DFT results

Q: What does GGA-PBEsol give for a (001)-oriented surface of Mg$_{3}$Ru$_{2}$ in P4$_{1}$32 (3.4 Å thick)?
A: The work function is 3.91 eV.

Task: estimate the GGA-PBEsol result for the (100) surface of Al5As4Sb in I-4m2 (6.1 Å film).
Answer: work function 4.79 eV

Task: estimate the r2SCAN+D3(BJ) result for a sheet of TaMoS4 in C2/m (1 layer).
Answer: work function 6.09 eV

Q: What does GGA-PBEsol give for a (11-20)-oriented surface of WMoN$_{2}$ in P-6m2 (4.3 Å thick)?
A: The work function is 4.33 eV.

Q: What does LDA give for a (11-20)-oriented surface of MgBi in P-6m2 (3.6 Å thick)?
A: The work function is 3.80 eV.

Q: What does LDA give for a freestanding sheet of tantalum disulfide?
A: The work function is 5.36 eV.

Q: What does LDA give for a (010)-oriented surface of MoW$_{5}$ in Cmmm (20.2 Å thick)?
A: The work function is 4.71 eV.

Q: What does LDA give for a (110)-oriented surface of NiCuAl$_{2}$ in P4/mmm (4.1 Å thick)?
A: The work function is 4.84 eV.

Task: estimate the GGA-PBE result for a (11-20)-oriented surface of Pb$_{5}$S$_{2}$Se$_{2}$Te in R-3m (6.5 Å thick).
Answer: work function 4.18 eV

Task: estimate the LDA result for the (101) surface of NiS in P42/mmc (14.2 Å film).
Answer: work function 5.50 eV

Task: estimate the WC result for a (001)-oriented surface of TaAg in P4/nmm (18.1 Å thick).
Answer: work function 4.65 eV

Q: What does GGA-PBE give for a (110)-oriented surface of W$_{6}$C$_{5}$ in C2/m (4.4 Å thick)?
A: The work function is 4.31 eV.

Q: What does GGA-PBE give for a (11-20)-oriented surface of TaNbC$_{2}$ in P-6m2 (9.0 Å thick)?
A: The work function is 3.95 eV.

Task: estimate the GGA-PBE result for a film with its surfaces parallel to the (001) planes of GaAl$_{2}$ (around 9 Å thick, {111} surface in the parent cubic setting, substitutional Cd on the outermost Al sites).
Answer: work function 3.81 eV

Q: What does LDA give for a (10-10)-oriented surface of Pd$_{6}$Ge$_{2}$Si in P-62m (5.8 Å thick)?
A: The work function is 4.95 eV.

Q: What does GGA-PBE give for the (0001) surface of beta-MoSi2 in P6222 (13.1 Å film)?
A: The work function is 4.18 eV.
As measured, MoSi2 (I4/mmm) has a work function of 4.5 eV (approximate mid-value of reported values).